| Crystal | Case | Functional | Remark | Result |
|---|---|---|---|---|
| distorted cubic TaN(100) without adsorbates | O atom (in C2H3O; bonded to C, and to Ta of the surface) of reacted acetic acid (split into C2H3O (on Ta) and OH (on Ta)), at a coverage of 0.65/nm² | PBEsol ΔSCF on r²SCAN+rVV10 geometries | not checked against measurements; the thin slab distorts; the surface is metastable, as it has a lower form; the slab is probably too thin, so it may be 0.4 eV off; other products may be lower | O 1s binding energy shift relative to O bonded to C in gas-phase AcOH (work function of the adsorbate-free surface added) -3.15 eV |
| amorphous InGaZnO4 | O atom (neighbours Ga at 1.91 Å (which has 4 O), Ga at 1.94 Å (4 O), In at 2.20 Å (5 O), Zn at 2.24 Å (4 O); 3.59 Å from the defect) at an O vacancy (charge 0; the missing O was bonded to 1 In, 1 Ga and 2 Zn; nearest metals Ga at 1.7 Å, Zn at 1.8 Å, Zn at 2.3 Å, In at 2.4 Å and Zn at 3.2 Å) | r²SCAN ΔSCF | not checked against measurements; a learned potential made the glass | EB(O 1s) − ⟨EB(O 1s, defect-free film)⟩ 0.88 eV |